At the r²SCAN+D3(BJ) level, bromine incorporated on the sulfur sublattice (BrS) (2-fold site) in SbAsS3 [Pnma, no. 62] (site fraction 1/24) (remark: doubtful) shows a substitution energy of 0.13 eV. According to N12, Re replacing Sn in tin disulfide (SnS2) [I41/amd] (1 in 8) has a substitution energy of 1.06 eV. According to r2SCAN meta-GGA, Fe6ZrGe4 [R-3m, no. 166] (remark: not the ground state) has a formation energy of -0.22 eV atom⁻¹. At the r2SCAN meta-GGA level, NiSiP2 [P3m1, no. 156] shows a cell volume per atom of 16.7 A^3/atom. According to HSE06 hybrid DFT, TiVO4(110) surface [I41md, no. 109] (film thickness 11.4 Å) has a calculated energy gap of 1.32 eV. At the DFT (PBEsol) level, TlMnAsI6(11-20) surface [P312, no. 149] (film thickness 7.3 Å) shows a net magnetic moment μ of 0.56 μ_B/atom. At the DFT (PBEsol) level, CsInBr2 [C2/c, no. 15] (remark: without LO-TO splitting) shows a top zone-centre optical mode of 103 cm^-1. At the HSE06 hybrid DFT level, a neutral germanium-on-carbon antisite (GeC) in Lu5Ge3C [P63/mcm, no. 193] (36-atom simulation cell) shows a density of states N(E) averaged over approximately EF ± 0.4 eV of 0.316 states/eV per atom. At the vdW-DF2 level, LaYNi4Sn2(11-20) surface [P-6m2, no. 187] (film thickness 10.9 Å) shows a work function φ of 4.16 eV. According to HSE03, HfZr2Se2Te4 [Cm, no. 8] has a calculated energy gap of 0.00 eV. At the DFT (PBEsol) level, a neutral missing selenium atom (VSe) in Li2MnSnSe4 [I-4, no. 82] (32-atom supercell, elemental reference states) shows an energy of formation of 1.79 eV. At the SOGGA level, SrPd2Ga(10-10) surface [P63/mmc, no. 194] (film thickness 3.8 Å) (remark: doubtful: it includes the strain energy of another functional's geometry) shows a surface energy per unit area of 1.38 J m-2. At the HSE03 level, a (110) film of IrCoCuAl (around 8 angstroms thick, outermost aluminum swapped out for ruthenium) shows a density of states N(E) averaged over approximately EF ± 0.2 eV of 0.366 states/eV per atom, a spin polarisation of the electronic states near the Fermi level of -34.02 % and a maximum site-projected spin moment of 2.268 Bohr magnetons. According to DFT (PBEsol), Ni substituting for Zn in ilmenite-type ZnTiO3 [R-3] (25% Ni) has a total spin moment ms of the cell of 2 Bohr magnetons and a maximum site-projected spin moment of 1.514 Bohr magnetons. At the DFT-LDA level, Zn substituting for Cu in KCuH2 [I-42d] (1 in 8) shows a calculated widest band gap in the vicinity of the Fermi level of 2.066 eV and a calculated energy gap between occupied and unoccupied states of 0.000 eV. At the optB88-vdW level, lanthanum incorporated on the strontium sublattice (LaSr) in BaSrSnO4 [Cmcm, no. 63] (site fraction 1/6) (remark: doubtful: it includes the strain energy of another functional's geometry) shows a substitution energy of -0.21 eV.